Calculated properties

Crystal, Case, Functional, Remark, Result
reaction Ru(C2H5)Cp(CO)2* + O* → Ru(cyclo[CCHCHCHCH])(C2H5)(CO)2* + OH* on Ru(0001) precovered with 7.5 O per nm², in-plane cell area 1.59 nm², harmonic transition-state theory on r2SCAN+rVV10//rev-vdW-DF2, "the same calculation in rev-vdW-DF2 missed its lab check on clean surfaces' barriers; an adsorbed state may be short-lived; may be too fast, as any rise to the separated fragments isn't counted", "log10 of the forward rate coefficient in s⁻¹ per surface site at 200 °C, for unit coverages of the reactants 4.9; log10 of the forward rate coefficient in s⁻¹ per surface site at 300 °C, for unit coverages of the reactants 6.2; log10 of the forward rate coefficient in s⁻¹ per surface site at 400 °C, for unit coverages of the reactants 7.2"
Ir(hfac)(CO)2* → Ir(hfac)(CO)* + CO* step on an iridium(211) surface precovered with 5.5 hydrogen atoms per nm², "1.82 nm² cell, hfac: hexafluoroacetylacetonate", harmonic transition-state theory on RPBE//rev-vdW-DF2, "may be too fast, as any rise to the separated fragments isn't counted", "log10 k_f(200 °C) in s⁻¹ 12.5; log10 k_f(300 °C) in s⁻¹ 12.6; log10 k_f(400 °C) in s⁻¹ 12.6; log₁₀ of the reaction probability per gas-surface collision at 300 °C, without blocking by the layer -4.3"
dissociation of adsorbed HCHO into adsorbed CH2 and O on (CH3)3CN-precovered Mo(110) (2.9 (CH3)3CN per nm²), in-plane cell area 1.75 nm², harmonic transition-state theory on rev-vdW-DF2, this method missed its lab check on clean surfaces' barriers, log10 k_f(200 °C) in s⁻¹ 9.0; log10 k_f(300 °C) in s⁻¹ 9.8; log10 k_f(400 °C) in s⁻¹ 10.3; log10 of the reverse reaction rate per site in s⁻¹ at unit coverages and 300 °C -6.4
reaction Rh(acac)(CO)2* + H* → Rh(CO)2* + Hacac* on Rh(211) precovered with 11.2 H per nm², "1.78 nm² cell, Hacac: acetylacetone (enol), acac: acetylacetonate", harmonic transition-state theory on optB88-vdW//rev-vdW-DF2, "the same calculation in rev-vdW-DF2 missed its lab check on clean surfaces' barriers; the barrier may be too low, as DFT didn't follow the whole path; DFT didn't follow the whole path; may be too fast, as any rise to the separated fragments isn't counted", "log10 of the forward rate coefficient in s⁻¹ per surface site at 200 °C, for unit coverages of the reactants 9.5; log10 of the forward rate coefficient in s⁻¹ per surface site at 300 °C, for unit coverages of the reactants 10.2; log10 of the forward rate coefficient in s⁻¹ per surface site at 400 °C, for unit coverages of the reactants 10.7"